When cubic antiperovskite Ca3GeO (Pm-3m) (+1.5% uniaxial strain along [001], other dimensions held) is calculated with HSE (remark: without LO-TO splitting), the highest zone-center phonon is 334 cm-1. When Ti5WAu2 (P-4m2) is calculated with GGA-PBEsol (remark: without LO-TO splitting), the highest zone-center phonon is 338 cm-1. We ran r²SCAN on Ti3Mo2Si2C7 (R3m, #160) (remark: without LO-TO splitting) and found that its highest zone-center phonon is 813 cm-1. We ran r2SCAN+D3(BJ) on MgCd3S4 (R3m) (remark: without LO-TO splitting) and found that its highest zone-center phonon is 375 cm-1.